With r2SCAN, we obtain for Y3Al2Sn4 (C2/m) an absorption cross section per unit volume of a small sphere in water from 400 to 700 nm of 11 μm²/μm³ and an absorption cross section per unit volume of a small sphere in water from 700 to 1350 nm of 4.4 μm²/μm³.
With HSE06, we obtain for β-TiCl3 a largest absolute integrated magnetization in any Ti atomic sphere of 0.72 μ_B.
With r2SCAN, we obtain for Ti2NbGa3 (Cmmm) a free-carrier plasma frequency of 4.64 eV, a r.m.s. Fermi speed of 5.05 ×10⁵ m/s, a ρ0 × λ of 12.1 ×10⁻¹⁶ Ω m², a minimum plasma energy ħω_p of 4.53 eV, a maximum Drude plasma frequency of 4.72 eV and a ρ0λ along the best axis of 11.2 ×10⁻¹⁶ Ω m².
With r2SCAN, we obtain for Pd1 Te1 (#44) a N(EF) with SOC of 0.57 per eV per atom.
Calculations on Cr4 Cu1 Fe1 Se8 (#216) with r2SCAN + spin-orbit coupling yield an orbital contribution to the Cu magnetic moment with spins oriented along the a axis of 0.010 μ_B, an orbital contribution to the Fe magnetic moment with spins oriented along the a axis of 0.073 μ_B and an orbital contribution to the Cr magnetic moment with spins oriented along the a axis of -0.006 μ_B.
With r2SCAN, we obtain for Ca1 Hf2 Rh3 (#123) an average Bader charge of Ca of 1.30 e, an average Bader charge of Hf of 1.67 e and an average Bader charge of Rh of -1.55 e.
With r2SCAN+rVV10, we obtain for NaAgTiCl6 (P312) a Cl NQCC (absolute value) of 15.8 MHz and a frequency of the uppermost Cl NQR line of 8.63 MHz.
Calculations on LiCuCdF6 (P-31c) with r2SCAN yield a distance to the convex hull of 0.0 meV/atom, a cohesion energy of 3.62 eV per atom and a crystallographic density Dx of 4.70 g cm⁻³.
Calculations on Y6RuTe2 (P-62m) with r2SCAN+rVV10 yield a calculated Eg (with SOC) of 0.00 eV.
With r2SCAN, we obtain for CeB12H12 (P31c) a distance to the convex hull of 0.0 meV/atom, a cohesion energy of 4.57 eV per atom and a crystallographic density Dx of 1.92 g cm⁻³.
Calculations on Ba2 Sr5 (#15) with r2SCAN yield a saturation magnetization of 0.006 T.
Calculations on As1 P3 (#6) with r2SCAN+rVV10 shifted to the HSE06 gap yield a refractive index at 21° from [001] at a wavelength of 589 nm of 3.39, an index of refraction at 35° to the a-axis for a wavelength of 589 nm of 3.85 and a n (E ∥ b, λ = 589 nm) of 4.02.